First-principles data

CsUCuSe3 [Cmcm, orthorhombic], neutral copper on the uranium site (Cu_U), 36-atom cell
functional: DFT-PBEsol
average DOS within approximately ±0.4 eV of the Fermi level: 0.741 states/eV per atom
spin polarization near the Fermi level: 90.02 %
total spin magnetic moment of the cell: 7 μ_B
largest atomic spin magnetic moment: 1.706 μ_B

ordered Sn0.5Ge0.5 [P-6m2, hexagonal], neutral tin vacancy (V_Sn) (site 2 of 3), 36-atom cell, Ge-rich
functional: DFT-r2SCAN
remark: doubtful: a label or description may not fit the structure that was computed
E_form: 2.27 eV